r2SCAN gives Nb8C3N2 [C2/m] an intraband plasma frequency of 3.53 eV, a root-mean-square Fermi velocity of 4.36 ×10⁵ m/s, a ρ·λ of 18.2 ×10⁻¹⁶ Ω m², a ħω_p,min of 3.24 eV, a maximum plasma energy ħω_p of 3.68 eV and a resistivity scaling figure of merit ρλ for the best axis of 16.8 ×10⁻¹⁶ Ω m².
r2SCAN gives Sc12Fe6Bi [Im-3] an intraband plasma frequency of 1.74 eV, a root-mean-square Fermi velocity of 1.54 ×10⁵ m/s, a ρ·λ of 28.8 ×10⁻¹⁶ Ω m² and a current spin polarization of 29 %.
r2SCAN predicts that the hafnium iron phosphide Hf3Fe5P4 [Pm] has an intraband plasma frequency of 1.21 eV, a root-mean-square Fermi velocity of 1.40 ×10⁵ m/s, a ρ·λ of 50.0 ×10⁻¹⁶ Ω m², a ħω_p,min of 0.68 eV, a maximum plasma energy ħω_p of 1.56 eV and a resistivity scaling figure of merit ρλ for the best axis of 33.1 ×10⁻¹⁶ Ω m².
r2SCAN predicts that intermetallic Cu4Au5Al [P4/mmm] has an intraband plasma frequency of 7.25 eV, a root-mean-square Fermi velocity of 10.3 ×10⁵ m/s, a ρ·λ of 10.1 ×10⁻¹⁶ Ω m², a ħω_p,min of 7.02 eV, a maximum plasma energy ħω_p of 7.37 eV and a resistivity scaling figure of merit ρλ for the best axis of 9.42 ×10⁻¹⁶ Ω m².
r2SCAN predicts that intermetallic Pd4GaSn2 [P1] has an intraband plasma frequency of 4.05 eV, a root-mean-square Fermi velocity of 6.10 ×10⁵ m/s, a ρ·λ of 19.8 ×10⁻¹⁶ Ω m², a ħω_p,min of 3.71 eV, a maximum plasma energy ħω_p of 4.42 eV and a resistivity scaling figure of merit ρλ for the best axis of 16.7 ×10⁻¹⁶ Ω m².
r2SCAN gives the tantalum cobalt boride Ta2CoB2 [P4/mbm] an intraband plasma frequency of 2.83 eV, a root-mean-square Fermi velocity of 3.28 ×10⁵ m/s, a ρ·λ of 21.6 ×10⁻¹⁶ Ω m², a ħω_p,min of 2.69 eV, a maximum plasma energy ħω_p of 3.10 eV and a resistivity scaling figure of merit ρλ for the best axis of 18.3 ×10⁻¹⁶ Ω m².
r2SCAN gives Cu6ZnGa2 [C2/m] an intraband plasma frequency of 8.23 eV, a root-mean-square Fermi velocity of 11.6 ×10⁵ m/s, a ρ·λ of 8.63 ×10⁻¹⁶ Ω m², a ħω_p,min of 7.42 eV, a maximum plasma energy ħω_p of 8.82 eV and a resistivity scaling figure of merit ρλ for the best axis of 7.62 ×10⁻¹⁶ Ω m².
r2SCAN predicts that intermetallic LaPd2Cu3 [P6/mmm] has an intraband plasma frequency of 3.46 eV, a root-mean-square Fermi velocity of 5.77 ×10⁵ m/s, a ρ·λ of 25.8 ×10⁻¹⁶ Ω m², a ħω_p,min of 3.29 eV, a maximum plasma energy ħω_p of 3.79 eV and a resistivity scaling figure of merit ρλ for the best axis of 23.2 ×10⁻¹⁶ Ω m².
r2SCAN gives intermetallic Hf6Os7Al16 [Fm-3m] an intraband plasma frequency of 2.07 eV, a root-mean-square Fermi velocity of 2.08 ×10⁵ m/s and a ρ·λ of 28.8 ×10⁻¹⁶ Ω m².
r2SCAN predicts that MnCu4Au [Pmmm] has an intraband plasma frequency of 4.12 eV, a root-mean-square Fermi velocity of 5.19 ×10⁵ m/s, a ρ·λ of 16.3 ×10⁻¹⁶ Ω m², a ħω_p,min of 3.57 eV, a maximum plasma energy ħω_p of 4.45 eV and a resistivity scaling figure of merit ρλ for the best axis of 13.5 ×10⁻¹⁶ Ω m².
r2SCAN predicts that intermetallic Y5RuPd2 [Pbam] has an intraband plasma frequency of 1.99 eV, a root-mean-square Fermi velocity of 2.52 ×10⁵ m/s, a ρ·λ of 35.1 ×10⁻¹⁶ Ω m², a ħω_p,min of 1.56 eV, a maximum plasma energy ħω_p of 2.47 eV and a resistivity scaling figure of merit ρλ for the best axis of 24.2 ×10⁻¹⁶ Ω m².
r2SCAN predicts that intermetallic ScMgSn3 [Pbcm] has an intraband plasma frequency of 4.31 eV, a root-mean-square Fermi velocity of 5.99 ×10⁵ m/s, a ρ·λ of 17.5 ×10⁻¹⁶ Ω m², a ħω_p,min of 3.44 eV, a maximum plasma energy ħω_p of 4.83 eV and a resistivity scaling figure of merit ρλ for the best axis of 14.9 ×10⁻¹⁶ Ω m².